DFT results

Calculations on a Zn atom (bonded to 4 O; 3.44 Å from the defect) at interstitial H (charge -1; as H on metal; nearest metals Zn at 1.7 Å, In at 1.9 Å, Zn at 3.2 Å, Ga at 3.3 Å and Ga at 3.3 Å) in amorphous 1:1:2 indium-gallium-zinc oxide with LAK on r²SCAN geometries (remark: such values missed their lab check; a learned potential made the glass; usually not the lowest form at this charge) yield a QCC C_Q for Zn-67 of 44.6 MHz.

Calculations on a Zn atom (bonded to 4 O at 1.92 to 2.11 Å) in reduced-density amorphous InGaZnO<sub>4</sub> (ρ = 5.24 g cm⁻³) (defect-free, quenched sample 4) with DFT-r2SCAN (remark: such values missed their lab check; a learned potential made the glass) yield a QCC C_Q for Zn-67 of -18.4 MHz and an asymmetry η<sub>Q</sub> of the quadrupole coupling tensor of 0.85.

With LAK on r²SCAN geometries, we obtain for a Zn atom (bonded to 4 O at 1.99 to 2.05 Å) in amorphous 2:2:1 indium-gallium-zinc oxide (defect-free, quenched sample 7) (remark: such values missed their lab check; a learned potential made the glass) a QCC C_Q for Zn-67 of 13.2 MHz.

Calculations on a Zn atom (bonded to 4 O at 1.89 to 2.02 Å) in amorphous In-Ga-Zn oxide (In:Ga:Zn = 4:2:3) (defect-free, quenched sample 6) with HSE06 on r²SCAN geometries (remark: such values missed their lab check; a learned potential made the glass) yield a QCC C_Q for Zn-67 of -13.4 MHz.